Computed values

Formula; Symmetry; Case; Functional; Remark; Lowest plasmon resonance energy (max-conductivity or avg. polarization) [eV]
cubic Y₄BiSe₃; Pm-3m; -; r2SCAN+rVV10, for the best-conducting or the mean polarisation; above a zero of ε1 at 1.97 eV that is too damped to count; 16.36
trigonal Li₂Cu₅Zn₅; P3m1; -; r2SCAN, for the best-conducting or the mean polarisation; above a zero of ε1 at 2.79 eV that is too damped to count; 12.98
tetragonal Ca₅Bi₂O₅; P4/mmm; -; r2SCAN, for the best-conducting or the mean polarisation; -; 3.29
trigonal Sc₃Sb₂S; P-3m1; -; r2SCAN+rVV10, for the best-conducting or the mean polarisation; above a zero of ε1 at 1.05 eV that is too damped to count; 16.97
monoclinic Zr₉S₂; P2₁/c; -; r2SCAN, for the best-conducting or the mean polarisation; above a zero of ε1 at 8.25 eV that is too damped to count; 18.27
CaLu3CO3; Pm-3m; -; r2SCAN, for the best-conducting or the mean polarisation; -; 1.86
VRe; Pm-3m; -; r2SCAN, for the best-conducting or the mean polarisation; above a zero of ε1 at 0.43 eV that is too damped to count; 12.39
rhombohedral CuZnS₂; R3m; -; r2SCAN, for the best-conducting or the mean polarisation; -; 2.01
1T-RhTe₂; -; -; r2SCAN, for the best-conducting or the mean polarisation; above a zero of ε1 at 5.53 eV that is too damped to count; 19.15
Cu3ZnMnS5; R3m; wavelength: 555, thickness: 200; r2SCAN, for the best-conducting or the mean polarisation; -; 1.98
tetragonal MgIn₂; P4/nmm; -; r2SCAN+rVV10, for the best-conducting or the mean polarisation; -; 11.19
MgPtSn; F-43m; wavelength: 633, thickness: 10; PBEsol, for the best-conducting or the mean polarisation; -; 2.65
IrTe5; P-3m1; -; r2SCAN, for the best-conducting or the mean polarisation; above a zero of ε1 at 0.85 eV that is too damped to count; 18.39
Li16Cu32GaGe3Si12; Im-3m; -; r2SCAN, for the best-conducting or the mean polarisation; -; 2.15
cubic Ir₃In₃Ge₄; Im-3m; -; r2SCAN, for the best-conducting or the mean polarisation; above a zero of ε1 at 0.52 eV that is too damped to count; 16.93
tetragonal LiCu₂InS₄; I-4; -; r2SCAN+rVV10, for the best-conducting or the mean polarisation; -; 1.89